Relaxed structures from a DFT study of Ge on Zr's site next to N on O's site in ZrO2 (P21/c); at a 3-fold site of O

They can include metastable forms, forms that only their symmetry keeps from distorting, and reference structures, such as a clean host or a free molecule. Many lattices were held, and may come from another functional. Learned potentials proposed many of the starting structures, and made any amorphous part.

A supercell with the defect (1 Ge, 1 N, 47 O and 23 Zr atoms, charge +1), relaxed in r2SCAN:
72
Lattice="-6.0151 5.2249 5.2704 -6.0151 -5.2249 5.2704 3.43 0 10.5114" pbc="T T T"
O -3.452 0.92 3.441
Zr -1.756 -0.202 3.74
Zr -4.693 -2.814 4.172
Zr -4.668 2.397 4.205
O -2.952 -1.719 4.479
O -1.106 1.288 5.146
O -5.776 -1.268 5.376
O -0.604 -1.272 5.357
O -5.788 3.962 5.423
O -3.923 -3.512 6.1
O -3.929 1.761 6.112
Zr -2.228 -2.369 6.362
Zr -2.154 2.858 6.405
Zr -5.112 0.226 6.79
Zr 0.052 0.236 6.774
O -3.402 -0.873 7.085
O -6.631 -3.904 7.779
O -6.732 1.322 7.791
O -1.58 1.303 7.771
O -1.065 -1.399 7.985
O -6.235 -1.347 7.973
O -6.17 3.851 8.035
O -9.504 0.921 8.699
O -4.355 0.94 8.709
O 0.762 0.878 8.672
O -4.358 -4.397 8.777
Zr -7.813 -0.257 8.979
Zr -2.618 -0.218 9.003
Zr 2.49 -0.195 8.991
Zr -5.56 -2.797 9.42
Zr -5.69 2.315 9.406
O -3.802 -1.76 9.668
N -2.515 3.719 9.735
O -9.019 -1.661 9.828
O -7.141 1.258 10.425
O -6.624 -1.254 10.539
O -1.967 1.201 10.452
O -1.465 -1.322 10.628
O -4.768 1.84 11.215
O -4.804 -3.446 11.34
O 0.388 1.693 11.283
Zr -3.061 -2.393 11.605
Zr -3.049 2.787 11.737
Zr -5.931 0.163 12.033
Zr -0.802 0.211 12.034
Zr -11.126 0.192 12.064
O -4.136 -0.785 12.252
O -4.231 4.359 12.296
O 0.925 -0.896 12.355
O -9.327 -0.847 12.544
O -2.405 -3.863 13.023
O -6.745 -1.444 13.041
O -7.636 1.249 13.085
O -2.357 1.341 13.07
O -1.901 -1.344 13.275
O -1.936 3.898 13.33
O -5.181 0.931 13.875
Ge -8.732 0.133 14.104
Zr -3.479 -0.224 14.252
Zr -6.5 -2.798 14.63
Zr -6.398 2.372 14.683
O -4.698 -1.701 14.96
O -4.677 3.488 14.973
O -7.988 1.163 15.612
O -2.822 -3.955 15.654
O -2.827 1.266 15.676
O -7.449 -1.381 16.023
O -5.66 1.716 16.576
Zr -3.947 -2.406 16.845
Zr -3.926 2.833 16.88
Zr -6.85 0.259 17.357
O -5.186 -0.94 17.636

A supercell with the defect (1 Ge, 1 N, 47 O and 23 Zr atoms, charge +1), relaxed in HSE06:
72
Lattice="-6.0151 5.2249 5.2704 -6.0151 -5.2249 5.2704 3.43 0 10.5114" pbc="T T T"
O -3.443 0.933 3.423
Zr -1.76 -0.205 3.741
Zr -4.693 -2.816 4.171
Zr -4.665 2.393 4.206
O -2.962 -1.705 4.497
O -1.095 1.286 5.142
O -5.787 -1.27 5.378
O -0.617 -1.277 5.365
O -5.797 3.961 5.433
O -3.919 -3.524 6.082
O -3.922 1.745 6.094
Zr -2.238 -2.367 6.362
Zr -2.16 2.861 6.402
Zr -5.11 0.226 6.792
Zr 0.054 0.239 6.778
O -3.413 -0.888 7.102
O -6.618 -3.907 7.775
O -6.726 1.318 7.787
O -1.573 1.305 7.769
O -1.082 -1.4 7.994
O -6.246 -1.349 7.977
O -6.181 3.85 8.046
O -9.494 0.935 8.684
O -4.357 0.947 8.692
O 0.771 0.895 8.654
O -4.338 -4.377 8.758
Zr -7.818 -0.264 8.978
Zr -2.624 -0.216 9.002
Zr 2.484 -0.197 8.989
Zr -5.557 -2.799 9.422
Zr -5.7 2.303 9.408
O -3.814 -1.74 9.69
O -9.03 -1.649 9.842
N -2.497 3.739 9.757
O -1.953 1.205 10.442
O -7.134 1.252 10.424
O -6.636 -1.261 10.54
O -1.477 -1.319 10.634
O -4.755 1.833 11.195
O -4.793 -3.466 11.32
O 0.399 1.68 11.265
Zr -3.063 -2.391 11.602
Zr -3.05 2.79 11.732
Zr -5.93 0.157 12.04
Zr -0.795 0.216 12.033
Zr -11.122 0.194 12.065
O -4.151 -0.804 12.275
O -4.243 4.342 12.312
O 0.918 -0.909 12.373
O -9.33 -0.854 12.554
O -2.392 -3.864 13.016
O -6.755 -1.445 13.036
O -7.629 1.241 13.085
O -2.348 1.34 13.058
O -1.913 -1.342 13.28
O -1.951 3.897 13.336
O -5.174 0.948 13.857
Ge -8.727 0.132 14.098
Zr -3.481 -0.224 14.248
Zr -6.499 -2.793 14.629
Zr -6.396 2.373 14.687
O -4.708 -1.682 14.977
O -4.687 3.506 14.994
O -2.814 -3.954 15.645
O -7.972 1.174 15.608
O -2.816 1.268 15.669
O -7.45 -1.374 16.028
O -5.647 1.704 16.561
Zr -3.951 -2.404 16.839
Zr -3.928 2.837 16.88
Zr -6.84 0.266 17.361
O -5.194 -0.955 17.654

A supercell with the defect (1 Ge, 1 N, 47 O and 23 Zr atoms, charge +1), relaxed in PBEsol:
72
Lattice="-6.0151 5.2249 5.2704 -6.0151 -5.2249 5.2704 3.43 0 10.5114" pbc="T T T"
O -3.447 0.922 3.434
Zr -1.754 -0.21 3.738
Zr -4.698 -2.821 4.172
Zr -4.669 2.389 4.206
O -2.959 -1.713 4.482
O -1.102 1.285 5.146
O -5.78 -1.268 5.376
O -0.609 -1.275 5.357
O -5.79 3.964 5.422
O -3.921 -3.514 6.092
O -3.924 1.757 6.108
Zr -2.23 -2.359 6.36
Zr -2.148 2.861 6.4
Zr -5.115 0.234 6.792
Zr 0.05 0.241 6.774
O -3.409 -0.877 7.092
O -6.63 -3.904 7.779
O -6.735 1.319 7.788
O -1.581 1.304 7.77
O -6.239 -1.35 7.973
O -1.069 -1.395 7.987
O -6.176 3.848 8.034
O -9.497 0.925 8.698
O -4.357 0.94 8.705
O 0.764 0.881 8.664
O -4.358 -4.39 8.764
Zr -7.811 -0.267 8.979
Zr -2.615 -0.223 9.003
Zr 2.49 -0.201 8.99
Zr -5.562 -2.803 9.421
Zr -5.7 2.304 9.405
O -3.807 -1.753 9.677
N -2.488 3.712 9.747
O -9.019 -1.666 9.828
O -7.142 1.251 10.424
O -6.625 -1.257 10.54
O -1.966 1.204 10.452
O -1.468 -1.317 10.628
O -4.765 1.838 11.209
O -4.797 -3.455 11.331
O 0.393 1.689 11.276
Zr -3.059 -2.387 11.605
Zr -3.047 2.79 11.743
Zr -5.934 0.171 12.036
Zr -0.802 0.218 12.036
Zr -11.132 0.201 12.059
O -4.146 -0.794 12.264
O -4.234 4.354 12.299
O 0.921 -0.898 12.359
O -9.334 -0.853 12.536
O -2.403 -3.862 13.027
O -6.752 -1.438 13.041
O -7.627 1.26 13.082
O -2.355 1.338 13.07
O -1.904 -1.345 13.274
O -1.939 3.896 13.333
O -5.177 0.935 13.873
Ge -8.729 0.123 14.094
Zr -3.478 -0.232 14.252
Zr -6.504 -2.803 14.631
Zr -6.399 2.369 14.686
O -4.703 -1.698 14.964
O -4.681 3.493 14.979
O -7.976 1.166 15.622
O -2.822 -3.956 15.654
O -2.824 1.266 15.675
O -7.447 -1.38 16.03
O -5.655 1.72 16.576
Zr -3.947 -2.399 16.844
Zr -3.922 2.84 16.88
Zr -6.848 0.27 17.363
O -5.191 -0.943 17.64

A supercell with the defect (1 Ge, 1 N, 47 O and 23 Zr atoms, charge +1), relaxed in RPBE:
72
Lattice="-6.0151 5.2249 5.2704 -6.0151 -5.2249 5.2704 3.43 0 10.5114" pbc="T T T"
O -3.461 0.901 3.461
Zr -1.752 -0.205 3.74
Zr -4.697 -2.816 4.172
Zr -4.671 2.391 4.206
O -2.939 -1.739 4.458
O -1.117 1.286 5.149
O -5.763 -1.265 5.373
O -0.59 -1.268 5.353
O -5.779 3.964 5.416
O -3.936 -3.494 6.126
O -3.941 1.781 6.132
Zr -2.226 -2.366 6.363
Zr -2.15 2.86 6.405
Zr -5.112 0.232 6.791
Zr 0.053 0.237 6.771
O -3.388 -0.851 7.062
O -6.645 -3.899 7.782
O -6.743 1.323 7.795
O -1.589 1.306 7.772
O -1.05 -1.399 7.979
O -6.221 -1.348 7.97
O -6.158 3.846 8.03
O -9.514 0.904 8.722
O -4.356 0.935 8.73
O 0.749 0.855 8.692
O -4.392 -4.436 8.807
Zr -7.809 -0.259 8.979
Zr -2.612 -0.221 9.003
Zr 2.491 -0.199 8.992
Zr -5.562 -2.8 9.418
Zr -5.691 2.316 9.41
O -3.784 -1.787 9.638
N -2.517 3.695 9.733
O -9.005 -1.681 9.806
O -7.151 1.256 10.429
O -6.611 -1.249 10.539
O -1.979 1.199 10.456
O -1.452 -1.317 10.622
O -4.78 1.858 11.235
O 0.381 1.707 11.3
O -4.815 -3.424 11.361
Zr -3.056 -2.392 11.603
Zr -3.049 2.79 11.741
Zr -5.931 0.17 12.033
Zr -0.803 0.215 12.034
Zr -11.136 0.195 12.061
O -4.125 -0.767 12.226
O 0.939 -0.877 12.332
O -4.215 4.381 12.272
O -9.335 -0.845 12.518
O -2.418 -3.859 13.031
O -6.745 -1.436 13.048
O -7.641 1.261 13.088
O -2.365 1.341 13.076
O -1.89 -1.348 13.268
O -1.924 3.896 13.327
O -5.189 0.912 13.895
Ge -8.742 0.118 14.104
Zr -3.476 -0.23 14.25
Zr -6.501 -2.805 14.627
Zr -6.401 2.369 14.684
O -4.684 -1.722 14.936
O -4.663 3.466 14.95
O -7.994 1.161 15.628
O -2.833 -3.958 15.658
O -2.837 1.261 15.68
O -7.442 -1.383 16.016
O -5.67 1.735 16.598
Zr -3.944 -2.401 16.844
Zr -3.921 2.835 16.881
Zr -6.854 0.264 17.361
O -5.176 -0.922 17.614
